Calculated properties

| compound | system | functional | remark | energy relative to 0.75 perovskite SrTiO3 + 0.25 rutile TiO2 [meV per formula unit] |
|---|---|---|---|---|
| perovskite SrTiO3 with 1 Sr vacancy and 1 O vacancy in 4 formula units | lowest arrangement found, stress-free | r²SCAN+rVV10 | not checked against measurements | 583.7 |